With r²SCAN+rVV10, we obtain for a ferroelectric Pca2_1 Hf0.5Zr0.5O2(001) film sandwiched between Mo(110) electrodes under short-circuit conditions (8 cation planes thick, ordered alloy, bcc Mo strained to fit the film, abrupt single-domain model, polarization counted from cubic fluorite, at the interface that the polarization points toward) (remark: not checked against measurements; the film reconstructed here) an areal number density of film O to electrode Mo contacts of 11.4 per nm², a shortest distance from a film oxygen atom to an electrode molybdenum atom of 2.11 Å, a ⟨d⟩ of O(film)–Mo(electrode) contacts of 2.17 Å, an areal number density of film Hf to electrode Mo contacts of 13.9 per nm², a shortest distance from a film hafnium atom to an electrode molybdenum atom of 2.79 Å and a ⟨d⟩ of Hf(film)–Mo(electrode) contacts of 3.28 Å.
With r²SCAN+rVV10, we obtain for a short-circuited MoN(0001)/ZrO2(001)/MoN(0001) capacitor with a polar Pca2_1 film and N-terminated electrodes (8 cation planes thick, NiAs-type MoN strained to fit the film, abrupt single-domain model, polarization counted from cubic fluorite, at the interface that the polarization points away from) (remark: not checked against measurements; the electrode is strained by up to 7.6%; an electrode reconstructed) an areal number density of film O to electrode Mo contacts of 7.5 per nm², a shortest distance from a film oxygen atom to an electrode molybdenum atom of 2.02 Å, a ⟨d⟩ of O(film)–Mo(electrode) contacts of 2.02 Å, an areal number density of film Zr to electrode Mo contacts of 11.3 per nm², a shortest distance from a film zirconium atom to an electrode molybdenum atom of 3.22 Å and a ⟨d⟩ of Zr(film)–Mo(electrode) contacts of 3.68 Å.